First-principles data

r2SCAN+rVV10 predicts that the reaction Zr(CH3)3* + F* → Zr vacancy + ZrF(CH3)3(g) at a top Zr atom (originally bonded to 6 F; already out on the surface, 6.4 Å from its lattice site) on fluorinated (-111) surface of monoclinic ZrO2 with 18.0 F atoms per nm² (restructured surface, 1.33 nm² supercell) (remark: not checked against measurements; the last uptake includes an O atom's return to its site; the surface has many rebuilt forms, and lower ones may exist; the surface is metastable, as it has a lower form) has a desorption energy of the etch product of 2.35 eV.
HSE06-D3(BJ)//r2SCAN+rVV10 predicts that the reaction Sc(HCOO)2* + F* → Sc vacancy + ScF(HCOO)2(g) at a top Sc atom (originally bonded to 6 F) on ScF3 (100) facet at its site of sixfold coordination (surface unit cell of 1.62 nm²) (remark: not checked against measurements; includes a rearrangement of the surface; the vacancy's form may be peculiar to r2SCAN+rVV10) has a desorption energy of the etch product of 5.41 eV.
HSE06-D3(BJ)//r2SCAN+rVV10 gives the reaction Al(CH3COO)* + 2 F* → Al vacancy + AlF2(CH3COO)(g) at a top Al atom (originally bonded to 3 F and 3 O) on fluorinated (0001)-oriented alpha-phase Al2O3, fluorine areal density 10.2×10¹⁴ cm⁻² (restructured surface, 1.37 nm² supercell) (remark: not checked against measurements; the surface has many rebuilt forms, and lower ones may exist) a desorption energy of the etch product of 5.50 eV.
r2SCAN+rVV10 predicts that the reaction Cu(PEt3)* + Cl* → Cu vacancy + CuCl(PEt3)(g) at a top Cu atom (originally bonded to 3 Cl) on CuCl(110) (surface unit cell of 1.60 nm²) (remark: not checked against measurements; the whole slab distorted, so it may not be the real surface) has a desorption energy of the etch product of 2.10 eV.
RPBE//r2SCAN+rVV10 predicts that the reaction Al(tfac)3* → Al vacancy + Al(tfac)3(g) (tfac = trifluoroacetylacetonate) at a top Al atom (originally bonded to 5 F) on α-AlF3(01-12) at its fivefold-coordinated site (surface unit cell of 1.92 nm²) (remark: not checked against measurements; a state may be metastable; crowded by its periodic images) has a desorption energy of the etch product of -0.48 eV.
rev-vdW-DF2//r2SCAN+rVV10 gives the reaction Mg(THF)* + 2 F* → Mg vacancy + MgF2(THF)(g) at a top Mg atom (originally bonded to 5 F) on MgF2(110) (surface unit cell of 1.58 nm²) (remark: not checked against measurements) a desorption energy of the etch product of 5.48 eV.
rev-vdW-DF2//r2SCAN+rVV10 gives the reaction Rh(acac)3* → Rh(acac)3(g) at the added Rh atom (originally bonded to 3 Rh) on Rh(111) with an adatom (surface unit cell of 1.55 nm²) (remark: not checked against measurements; a state may be metastable; crowded by its periodic images; its electronic state is in doubt; r2SCAN+rVV10's magnetism here may be an artefact) a desorption energy of the etch product of 3.03 eV.
HSE06-D3(BJ)//r2SCAN+rVV10 gives the reaction Zr(CH3COO)3* + F* → Zr vacancy + ZrF(CH3COO)3(g) at a top Zr atom (originally bonded to 6 F) on ZrF4 (β polymorph), (100) surface (surface unit cell of 1.54 nm²) (remark: not checked against measurements) a desorption energy of the etch product of 4.76 eV.